Task: estimate the r2SCAN on HSE06 geometries result for the complex formed by a substitutional Si impurity at the Al site and an Al monovacancy in wurtzite AlN (charge 0, spin 1, about C1 symmetry, nucleus: Si with 4 N at 1.69 to 1.80 Å, part of the defect, 5.01 Å from the atom with the most spin).
Answer: integrated spin magnetization in the atom's Voronoi volume 0.000 electrons

Task: estimate the r²SCAN result for an O atom (bonded to 2 In, 1 Ga and 1 Zn; 3.68 Å from the defect) at an O vacancy with one H 2.5 Å away (charge -1; as H on metal; the missing O was bonded to 3 In and 1 Zn; the metals nearest to the vacant site are In at 1.6 Å, In at 1.8 Å, Zn at 2.7 Å, In at 2.7 Å and In at 3.3 Å) in amorphous In-Ga-Zn oxide (In:Ga:Zn = 5:1:3) (remark: not checked against measurements; a learned potential made the glass; metals trap two of the electrons, and in HSE06 such forms are almost never as stable as charge +1; without the cell's charged background, about 0.2 eV higher per unit of positive charge; with the core hole its sign may differ).
Answer: initial-state O 1s core-level binding energy shift relative to the O average in the defect-free film 0.23 eV and change in the atom's initial-state O 1s binding energy on introducing the defect -0.17 eV

Task: estimate the rev-vdW-DF2//r2SCAN+rVV10 result for the etch step (*O)SiF3 + CF3(g) → *OCF3 + SiF3(g) (CF3• breaking the last Si-O back bond, from the O side; once the site has reacted with 1 HF) on am-SiO$_{2}$ with 4.1 F per nm² of surface (Si site, starting bonds (Å): F 1.56, F 1.56, F 1.57, O 1.60, cell 1.45 nm²) (remark: r2SCAN+rVV10 missed its lab check on barriers; one patch of a glass that a learned potential made; one site of one small amorphous model; semilocal DFT tends to lower or remove radicals' barriers; the surface is metastable, as it has a lower form).
Answer: forward activation barrier starting from the adsorbed reactant 2.09 eV, energy of the TS referenced to the separated reactants 2.00 eV and reverse barrier height referenced to the adsorbed products 0.47 eV

Q: What does HSE give for an In vacancy near the interface of HfO$_{2}$ on In-terminated InAs(001) (in InAs, 1.0 Å from HfO$_{2}$/InAs interface 2, lower cation-terminated InAs(001) face, site coordinated by 2 As and 2 O) (remark: one site in one model; the defect moves or rebonds away from this site)?
A: The total spin magnetization in charge state -1 is 0.00 μ_B and the shortest O-As internuclear distance across the vacancy with the defect in charge state -1 is 1.77 Å.

Task: estimate the vdW-DF2 result for O$_{2}$ on an otherwise clean Ru(10$\bar{1}$0) surface (coverage 1.09 × 10¹⁴ cm⁻², molecular state) (remark: the same calculation in r2SCAN+rVV10 missed its lab check; at best metastable, as a reacted form is lower in r2SCAN+rVV10).
Answer: ΔE$_{ads}$ (negative means binding) -1.81 eV

Task: estimate the HSE06-D3(BJ) on r2SCAN+rVV10 geometries result for a ZrSe$_{2}$-supported ZrSSe layer (Se-Zr-S upward) in AbC CaB registry (stacking written from the bottom layer up, anion sites capitalized, lattice mismatch fully accommodated by strain) (remark: not checked against measurements).
Answer: electrostatic potential step Δφ across the slab (vacuum above minus below) 86.2 mV

Task: estimate the DD-PBE0 on HSE06 geometries result for Ag on Ti's site in tetragonal SrTiO3 (I4/mcm) (charge -1, spin 1, about C1 symmetry, nucleus: O with 2 Ti at 1.93 to 1.98 Å and 2 Sr at 2.61 to 2.67 Å, 5.85 Å from the atom with the most spin, mean of 2 alike) (remark: some of the distortion may be the host's own).
Answer: ¹⁷O Fermi contact term -2.83 MHz, axial component of the ¹⁷O hyperfine tensor, (A∥ − A$_{iso}$)/2 -1.03 MHz, ¹⁷O quadrupole coupling constant -0.98 MHz and integrated spin magnetization in the atom's Voronoi volume 0.012 electrons

Task: estimate the transition-state theory with Eckart tunneling on PBE0-D3(BJ)//ωB97X-D3(BJ) result for the gas-phase protolysis Ni(CH2CHCH2)Cp + (CH3)3CNH2 → Ni((CH3)3CNH)Cp + CH3CHCH2 (remark: the same calculation in ωB97M-V missed its lab check on rates; needs a change of spin, so may be far slower).
Answer: log10 of the high-pressure-limit rate constant (cm³ molecule⁻¹ s⁻¹) for the triplet pathway at 100 °C -24.6, log10 of the high-pressure-limit rate constant (cm³ molecule⁻¹ s⁻¹) for the triplet pathway at 200 °C -22.6, log10 of the high-pressure-limit rate constant (cm³ molecule⁻¹ s⁻¹) for the triplet pathway at 300 °C -21.2 and log10 of the high-pressure-limit rate constant (cm³ molecule⁻¹ s⁻¹) for the triplet pathway at 400 °C -20.2

Q: What does rev-vdW-DF2 give for an adlayer of atomic C on Al-terminated Ni2Al3(10-11) (1.21 nm² cell) (remark: the surface itself rearranges; at best metastable in rev-vdW-DF2; lies above a mixture of thinner and denser layers in rev-vdW-DF2)?
A: The work function for an areal density of 10.8 adsorbates per nm² is 4.46 eV and the average net Bader charge on each adsorbate at 10.8 nm^-2 is -2.51 e.

Task: estimate the ωB97X-D3(BJ) result for the abstraction RhH(CO)$_{4}$(g) + NH$_{2}$(g) → Rh(CO)$_{4}$(g) + NH$_{3}$(g).
Answer: Rh Hirshfeld charge (first product) 0.12 e, N–H internuclear separation for the new bond in the second-listed product 1.01 Å, Mayer bond index for the N-H bond formed in the second product 1.00 and Hirshfeld charge at the N center of the second product -0.33 e

Q: What does PW6B95-D3(BJ)//ωB97X-D3(BJ) give for the reaction of RhCl(PF3)2 with SiHCl3 to form Rh(SiCl3)(PF3)2 and HCl in the gas phase (remark: not checked against measurements)?
A: The ΔH$_{TS}$ (298 K, singlet, step 2 of 2, vs. separated reactants) is -9.6 kJ/mol.

Task: estimate the r²SCAN result for Zn diffusion via vacancies in Ti$_{3}$SiC$_{2}$ (P6$_{3}$/mmc) (occupying the Si lattice site, associated with a missing Si atom).
Answer: QTAIM charge of Zn in the ground-state configuration -0.71 e, Zn magnetic moment in the lowest-energy configuration 0 μ_B, defect relaxation volume in the ground state 3.1 Å³, nearest zinc-titanium separation in the lowest-energy state 2.73 Å and nearest zinc-silicon separation in the lowest-energy state 2.92 Å

Q: What does ωB97M-V/C-PCM//B3LYP-D4 give for the reaction Si(SiH$_{3}$)(OH)$_{2}$-SiH$_{3}$ + HF (Si-Si cleavage, aqueous, Si cluster model) (associative alternative to the lowest reaction path identified, at 1 M etchant with 6 more explicit waters) (remark: this method missed its lab check)?
A: The Gibbs free energy barrier at 25 °C (largest rise from the reactants or any preceding minimum) is 77.3 kJ/mol.

Q: What does r2SCAN molecular dynamics give for the recoil ejection of Al from the surface of bare Al(110) (kick along the outward normal to the Al atom, which has 11 Al-Al bonds to the surface and lies 1.28 Å below the highest atom, 0.90 nm² cell at 0 K, one trajectory after a recoil of 5.462 eV)?
A: The perpendicular kinetic energy E$_{⊥}$ of Al at 65.33 fs is 2.93 eV, the perpendicular kinetic energy E$_{⊥}$ of Al at 75.57 fs is 2.37 eV, the perpendicular kinetic energy E$_{⊥}$ of Al at 89.58 fs is 1.71 eV, the perpendicular kinetic energy E$_{⊥}$ of Al at 106.39 fs is 1.12 eV and the perpendicular kinetic energy E$_{⊥}$ of Al at 123.64 fs is 0.74 eV.

Q: What does optB88-vdW//rev-vdW-DF2 give for C$_{2}$H$_{2}$ on Al-terminated NiAl(100) (remark: the same calculation in rev-vdW-DF2 missed its lab check on binding energies)?
A: The Gibbs free energy change on adsorption (harmonic) at 200 °C and 10 Pa is -1.91 eV, the Gibbs free energy change on adsorption (harmonic) at 300 °C and 10 Pa is -1.65 eV and the Gibbs free energy change on adsorption (harmonic) at 400 °C and 10 Pa is -1.40 eV.

Task: estimate the r2SCAN+rVV10+SOC result for Ti on W's site in free-standing monolayer 2H-WTe2 (remark: such values missed their lab check).
Answer: E(0/−) - E$_{VBM}$ 0.36 eV, E$_{CBM}$ - E(0/−) 0.49 eV, ε(0/-1) vs. vacuum -4.23 eV, E(−/2−) - E$_{VBM}$ 0.97 eV, E$_{CBM}$ - E(−/2−) -0.12 eV and ε(-1/-2) vs. vacuum -3.62 eV

Task: estimate the HISS result for Sc on Ge's site in rutile GeO2 (P42/mnm) (net spin 1 μB at charge 0 and 0 μB at charge -1) (remark: such values missed their lab check).
Answer: effective vibrational energy ħΩ of the charge 0 state along the 0/-1 configuration coordinate 41 meV, E(q = -1, R$_{eq}$ of q = 0) − E(q = -1, R$_{eq}$ of q = -1) 1.56 eV, Huang–Rhys factor for lattice relaxation after the charge-state change 0 → -1, evaluated in charge state -1 31, effective vibrational energy ħΩ of the charge -1 state along the 0/-1 configuration coordinate 45 meV and photoluminescence linewidth at 0 K for recombination of a conduction-band electron with the defect in charge state 0 0.67 eV

Q: What does PBE0-D3(BJ)//ωB97X-D3(BJ) give for the gas-phase dissociative electron attachment e⁻ + Sn(OH)(iPr-amd) → Sn(iPr-amd) + OH⁻ (iPr-amd: N,N'-diisopropylacetamidinato) (remark: not checked against measurements)?
A: The reaction threshold energy from thermochemistry at 0 K is 2.20 eV.

Q: What does r²SCAN give for a Zn atom (bonded to 4 O at 1.92 to 2.06 Å) in amorphous gallium-zinc oxide (1:5 Ga:Zn) (pristine structure from quench run 7) (remark: such values missed their lab check; a learned potential made the glass)?
A: The C_Q (e²qQ/h) of ⁶⁷Zn is -12.6 MHz and the EFG asymmetry parameter η is 0.73.

Q: What does HSE06 on r2SCAN geometries give for a Zn atom (bonded to 4 O; 3.24 Å from the defect) at an O vacancy holding one H (charge -1; as H on metal; the missing O was bonded to 4 Zn; nearest metals Zn at 1.7 Å, Zn at 1.8 Å, Zn at 2.3 Å, Zn at 3.2 Å and Zn at 3.4 Å) in amorphous indium-zinc oxide (1:2 In:Zn) (remark: such values missed their lab check; a learned potential made the glass; it may ionize in a larger cell; metals trap two of the electrons, and in HSE06 such forms are almost never as stable as charge +1; includes a lasting rearrangement of the glass)?
A: The C_Q (e²qQ/h) of ⁶⁷Zn is 6.4 MHz.

Q: What does transition-state theory on rev-vdW-DF2//r2SCAN+rVV10 give for the reaction NH3 → NH2* + H* (dissociative adsorption) on adsorbate-free Ni(111) (surface cell area 0.83 nm²) (remark: r2SCAN+rVV10 missed its lab check on barriers)?
A: The log10 of the rate constant in s⁻¹ from the adsorbed state at 400 °C is 4.1.

Q: What does DD-PBE0 on HSE06 geometries give for a substitutional Au impurity at the Mg site in periclase (MgO) (charge 0, spin 1/2, about D4h symmetry, nucleus: O with 5 Mg at 2.04 to 2.15 Å and 1 Au at 2.19 Å, 2.19 Å from the atom with the most spin, mean of 4 alike)?
A: The ¹⁷O Fermi contact term is -60.2 MHz, the axial component of the ¹⁷O hyperfine tensor, (A∥ − A$_{iso}$)/2 is -19.8 MHz, the ¹⁷O quadrupole coupling constant is -3.73 MHz and the integrated spin magnetization in the atom's Voronoi volume is 0.112 electrons.

Q: What does r²SCAN give for an O atom (bonded to 2 In, 1 Ga and 1 Zn; to 1 In, 1 Ga and 1 Zn without the defect; 3.95 Å from the defect) at an O vacancy (charge +2; the missing O was bonded to 2 In and 1 Ga; nearest metals Ga at 2.3 Å, In at 2.5 Å, Zn at 2.6 Å, In at 2.9 Å and Zn at 3.2 Å) in a-InGaZnO$_{4}$ (cooling rate 3 K/ps) (remark: such values missed their lab check; a learned potential made the glass; includes a lasting rearrangement of the glass)?
A: The ¹⁷O quadrupolar coupling constant C_Q is -2.15 MHz and the EFG asymmetry parameter η is 0.78.

Q: What does r2SCAN ΔSCF give for a Pt atom (bonded to 1 N at 2.04 Å and 7 Pt at 2.66 to 2.96 Å; bonded to the added N; in the electrode's outer plane) at interstitial N (1.2 Å outside the electrode's outer plane) in a stack of Pt(111)/monoclinic HfO$_{2}$(010)/Pt(111) stack (remark: atoms' shifts narrowly missed their lab check; one small model of the interface)?
A: The Pt 4f XPS chemical shift from the mean line of the electrode interior in the defect-free stack is 0.60 eV.